First-principles data

When an O atom (bonded to 4 In; 3.67 Å from the defect) at interstitial H (charge +1; as a hydroxyl; nearest metals In at 2.7 Å, In at 2.7 Å, In at 2.9 Å, Ga at 2.9 Å and In at 3.0 Å) in amorphous In-Ga mixed oxide with a molar In-to-Ga ratio of 1:1 is calculated with r²SCAN (remark: such values missed their lab check; a learned potential made the glass), the ¹⁷O quadrupolar coupling constant C_Q is -1.84 MHz and the EFG asymmetry parameter η is 0.75.